DFT results

Q: What does GLLB-SC give for K2PdHg2Cl8 in C2/m (+1.5% biaxial strain in the (100) plane) (remark: doubtful)?
A: The electron effective mass is 2.51 m_0.